{"formula": "outward diffusion of S at the Ti(0001) surface", "case": "1.9 S atoms/nm², from its most stable site up to 2.15 Å deep to that on the surface", "xc": "rev-vdW-DF2", "remark": "not checked against measurements; magnetic, but relaxed without spin; a whole plane shifted sideways, so it may depend on the slab's size", "overall energy barrier without zero-point correction [eV]": 0.25}
{"formula": "p(2×2) asymmetric-dimer phase of bare Ge(100)", "case": "band of the skeletal bend at Ge bonded to three Ge and N (mixed with the motion of the slab's own bonds; torsion of CH3 bonded to N; one mode per cell) at the reacting site after the step SiMe3(NMe2) → SiMe3* + NMe2*, A_cell = 1.3 nm²", "xc": "rev-vdW-DF2", "remark": "the product may have lower forms", "vibrational frequency in the harmonic approximation [cm^-1]": 289}
{"formula": "gas-phase dissociative electron attachment e⁻ + BMe2(CH2Ph) → BMe2 + CH2Ph⁻", "xc": "ωB97M-V//ωB97X-D3(BJ)", "remark": "not checked against measurements", "0 K thermochemical limit for the reaction [eV]": 3.11}
{"formula": "amorphous SiO2 with 4.1 OH per nm²", "case": "reaction O-H* + O-Si(nPr)(OMe)2* → (O)2Si(nPr)(OMe)* + MeOH (later ligand exchange; following O-H* + Si(nPr)(OMe)3 → O-Si(nPr)(OMe)2* + MeOH; the grafted Si is bonded to one O of the surface), 1.45 nm² cell", "xc": "transition-state theory on RPBE//r²SCAN+rVV10", "remark": "r2SCAN+rVV10 missed its lab check on barriers; one patch of a glass that a learned potential made", "log10(k/s⁻¹) at 100 °C": -5.7, "log10(k/s⁻¹) at 200 °C": -2.1, "log10(k/s⁻¹) at 300 °C": 0.2, "log10(k/s⁻¹) at 400 °C": 1.8}
{"formula": "first transition state in the aqueous cleavage of the Si-H bond of Si-H on the dimer of a nine-atom cage cut from Si(100) and capped with H (a cluster model of silicon) by F⁻", "case": "3 further explicit waters, etchant at 1 mol/L, associative path; at this point: Si-F forms", "xc": "ωB97M-V/SMD//B3LYP-D4", "WBI(Si–H_leaving)": 0.93, "IAO net charge q(Si) of the central atom [e]": 0.23, "q_IAO(leaving H) [e]": -0.11, "Wiberg bond index of the forming Si–F bond": 0.14}
{"formula": "β-Si3N4 (0001) surface with NH2 and NH densities of 6.0 and 6.0 nm⁻², respectively", "case": "reaction N-SiH2(NEt2)* + NH2 → N-SiH(NH2)(NEt2)* + H (ligand's substitution by a radical; following N-H* + SiH2(NEt2)2 → N-SiH2(NEt2)* + HNEt2; the grafted Si is bonded to one NH of the surface), lateral cell area of 1.50 nm²", "xc": "transition-state theory on rev-vdW-DF2//r²SCAN+rVV10", "remark": "not checked against measurements; a barrierless path may exist; a higher saddle may lie on the way; a lower path may exist", "log10 of the gas-surface reaction rate in s⁻¹ per free site at a reactant gas pressure of 1 Torr and 100 °C": 2.6, "log10 of the gas-surface reaction rate in s⁻¹ per free site at a reactant gas pressure of 1 Torr and 200 °C": 2.6, "log10 of the gas-surface reaction rate in s⁻¹ per free site at a reactant gas pressure of 1 Torr and 300 °C": 2.6, "log10 of the gas-surface reaction rate in s⁻¹ per free site at a reactant gas pressure of 1 Torr and 400 °C": 2.6}
{"formula": "CH3CH(CH2)CH3 ligand loss, Al(CH3CH(CH2)CH3)F2* → AlF2* + CH3CH(CH2)CH3*, on the Al/Ru-terminated (110) face of RuAl", "xc": "rev-vdW-DF2", "remark": "this method puts whole depositions too far uphill", "reaction energy with each species adsorbed separately [eV]": -0.28}
{"formula": "In adatom on Mg(0001)", "xc": "DFT-PBEsol", "remark": "the same calculation in r2SCAN+rVV10 missed its lab check on metal adatoms", "adatom adsorption energy, E_ads = E(slab+atom) − E(slab) − E(atom) [eV]": -2.136}
{"formula": "TiSi2", "sg": "Fddd", "case": "randomly placed Pt atoms on Ti sites, 2.9 per 100 lattice sites, or 9% of the Ti sites", "xc": "r²SCAN on PBEsol geometries", "approx. Ti share of PDOS(EF) [%]": 76, "approx. Si share of PDOS(EF) [%]": 19, "approx. Pt share of PDOS(EF) [%]": 6}
{"formula": "Ga2O3 with an amorphous structure", "case": "O atom (neighbours Ga at 1.90 Å (which has 4 O), Ga at 1.94 Å (4 O), Ga at 1.98 Å (5 O); 1.47 Å from the defect) at an O vacancy (charge +2; the missing O was bonded to 4 Ga; nearest metals Ga at 2.1 Å, Ga at 2.1 Å, Ga at 2.3 Å, Ga at 2.4 Å and Ga at 3.1 Å), broadening width 1 eV, energies corrected to reproduce the experimental peak in ZnO", "xc": "r²SCAN with a full core hole", "remark": "not checked against measurements; a learned potential made the glass", "O K-edge absorption intensity at the top of peak 1 of 3 (as a cross section) [Mb]": 1.53, "O K-edge XAS peak cross-section (peak 2 of 3) [Mb]": 0.73, "absolute height of the 3rd of 3 oxygen K-edge absorption peaks [Mb]": 0.64}
{"formula": "silicon (100) surface (2×1) whose dimers each carry one hydrogen atom and one OH group, with all the groups on the same side of the row", "case": "C atom (in C6H19AlN3; bonded to 3 H and N; C-N 1.45 Å; one of 4 alike) of reacted Al(NMe2)3 (turned into C6H19AlN3 (with H from the slab, on O)), adsorbed at a surface density of 0.85 × 10¹⁴ per cm²", "xc": "r²SCAN+rVV10", "remark": "the surface is metastable, as it has a lower form; other products may be lower", "smallest bond length d(C–H) [Å]": 1.09, "largest bond length d(C–H) [Å]": 1.10, "vertical distance above the highest heavy atom of the adsorbate-free surface [Å]": 2.4}
{"formula": "m-zirconia", "case": "Ga_Zr–N_O center, charge +3, spin 1/2, on the O site with 3 Zr at a mean 2.09 Å, about C1 symmetry, nucleus: Ga with 4 O at 1.86 to 1.97 Å and 1 N at 1.94 Å, part of the defect, 1.94 Å from the atom with the most spin", "xc": "r²SCAN on HSE06 geometries", "⁶⁹Ga quadrupolar coupling constant CQ [MHz]": 29.8, "net unpaired spin inside the atomic Voronoi polyhedron [electrons]": 0.015}
{"formula": "Si-doped Σ13 (510)[001] symmetric tilt GB in fcc Al", "case": "occupying Al lattice sites, 0.82 solutes per nm²", "xc": "r²SCAN + Landauer transport", "remark": "this method missed its lab check on pure metals' clean boundaries; may not be converged", "excess specific resistance relative to the clean boundary [fΩ m²]": -0.005, "specific resistance [fΩ m²]": 0.293, "mean electron reflection probability [%]": 29.9, "Landauer–Büttiker conductance per unit area [×10¹⁵ S/m²]": 1.021}
{"formula": "hydroxylated m-HfO2(-111) with 2.3 terminal and 2.3 bridging OH groups per nm²", "case": "band of the Ti-Cl stretch of Cl bonded to Ti (mixed with the antisymmetric Hf-O stretch of O bonded to three Hf and Ti; antisymmetric Hf-O stretch of OH bonded to two Hf; one mode per cell) at the reacting site after the step O-H* + TiCl4 → O-TiCl3* + HCl, A_cell = 1.3 nm²", "xc": "rev-vdW-DF2", "remark": "not checked against measurements; the product may have lower forms; less sure, as it couples to atoms that were held", "infrared band strength per cell for out-of-plane polarisation [km/mol]": 35}
{"formula": "Ru(0001) fully covered with fcc-site H", "case": "surface Ru atom (bonded to 2 H and 9 Ru, and to C of the adsorbate; 0.1 Å above the adsorbate-free surface's top heavy atom) beside intact adsorbed C2H2, adsorbed at a surface density of 0.99 × 10¹⁴ per cm²", "xc": "r²SCAN on r²SCAN+rVV10 geometries", "remark": "at best metastable, as a reacted form is lower; a bond of the surface opens", "ground-state Bader charge of Ru [e]": 0.25, "Q_Bader of Ru (final state, incl. core-hole charge) [e]": -0.10}
{"formula": "ferroelectric lithium tantalate", "case": "P_O defect, under the most favourable growth conditions for the dopant, Δμ_P = -0.2 eV and Δμ_O = -3.63 eV relative to the elemental phases", "xc": "r²SCAN with HSE06 band edges", "remark": "not checked against measurements", "ΔEf(q = +1) with the Fermi energy at the VBM [eV]": 0.29}
{"formula": "SiBr3N(CH3)2 adsorbed on Si-terminated ZrSi2(021) (axes c < a < b)", "xc": "detailed balance with unit sticking on r²SCAN+rVV10//rev-vdW-DF2", "remark": "the same calculation in rev-vdW-DF2 missed its lab check on binding energies", "log10(k_des/s⁻¹) at 200 °C": 10.5, "log10(k_des/s⁻¹) at 300 °C": 11.8, "log10(k_des/s⁻¹) at 400 °C": 12.7}
{"formula": "wurtzite aluminum nitride", "sg": "P6_3mc, no. 186", "case": "Gd_Al defect, uncharged", "xc": "PBEsol (partly with r²SCAN force constants) + T-matrix", "remark": "not checked against measurements", "minimum resonant phonon-scattering frequency, sharp or broad, from the phase shifts δ(ω) [THz]": 2.8}
{"formula": "m-Hf0.5Zr0.5O2 (space group P21/c) with uncompensated oxygen vacancies at 1.56% of oxygen sites", "case": "in-plane lattice fixed to the polar phase's (111) plane at -2% biaxial strain, most stable orientation of this phase, one Hf16Zr16O63 special quasirandom structure", "xc": "DFT-PBEsol", "remark": "not checked against measurements; the monoclinic phase is strongly distorted", "energy difference from the polar Pca2_1 film, E − E_film(Pca2_1) [meV per formula unit]": 6.6}
{"formula": "amorphous Al2O3 with 7.2 F atoms/nm²", "case": "Al atom (bonded to O and 2 C, and to F of the surface) of intact adsorbed AlMe2(OiPr), adsorbed at a surface density of 0.90 × 10¹⁴ per cm²", "xc": "HSE06 ΔSCF on r²SCAN+rVV10 geometries", "remark": "its lab check passed, but had no case like this; one small patch, and a learned potential made the glass; the surface is metastable, as it has a lower form; its calibration, in a metal, may not carry over; a bond of the surface opens", "Al 2p3/2 BE (vs. E_vac of the adsorbate-free surface, one-point calibration to experiment) [eV]": 79.85}
{"formula": "amorphous In-Ga oxide (In:Ga = 3:1)", "case": "O atom (neighbours In at 2.14 Å (which has 5 O), In at 2.17 Å (6 O), In at 2.26 Å (6 O), In at 2.40 Å (6 O)), defect-free, quenched sample 4, 1 eV broadening, energy scale calibrated to ZnO's measured peak", "xc": "r²SCAN with half a core hole", "remark": "such values missed their lab check; a learned potential made the glass", "oxygen K-edge XAS onset (0.25 Mb cross-section threshold) [eV]": 531.40, "spectral centroid Ec of the oxygen K-edge absorption in the range 528 to 548 eV [eV]": 538.09, "position of the 1st of 2 absorption peaks at the O K edge [eV]": 533.3, "energy position of oxygen K-edge XANES peak 2 of 2 [eV]": 537.1}
{"formula": "bilayer of GaSe-type Ga2SeTe (Se-Ga-Ga-Te from the bottom) sliding from AbbA BccB to AbbA CaaC stacking", "case": "stacking written from the bottom layer up, anion sites capitalized", "xc": "r²SCAN+rVV10", "remark": "not checked against measurements", "magnitude of the electrostatic potential step across a lone GaSe-type Ga2SeTe layer on this lattice [V]": 0.357, "change in the electrostatic potential step (top vacuum minus bottom vacuum) [mV]": 46.3, "2D switchable OOP polarization (half the absolute change in dipole moment per area) [pC/m]": 0.205, "interlayer binding energy (in AbbA BccB stacking) [meV/Å²]": 14.99, "sliding barrier (out of AbbA BccB stacking) [meV per unit cell]": 17.99, "sliding barrier per area (out of AbbA BccB stacking) [meV/Å²]": 1.356}
{"formula": "beta-silicon carbide", "case": "Au_Si defect, 3C polytype, charge 0, spin 3/2, about Td symmetry, nucleus: Au with 4 C at 2.12 to 2.13 Å, part of the defect and with the most spin", "xc": "DD-PBE0 on HSE06 geometries", "net unpaired spin inside the atomic Voronoi polyhedron [electrons]": 0.584}
{"formula": "indium gallium oxide (amorphous, 1 In per 1 Ga)", "case": "O atom (bonded to 3 In and 1 Ga; 3.43 Å from the defect) at interstitial H (charge +1; as a hydroxyl; nearest metals In at 2.7 Å, In at 2.7 Å, In at 2.8 Å, Ga at 3.0 Å and Ga at 3.4 Å)", "xc": "DFT (r2SCAN)", "remark": "such values missed their lab check; a learned potential made the glass; the sign means little, as η is near 1", "C_Q(¹⁷O) [MHz]": -2.69, "quadrupolar asymmetry": 0.99}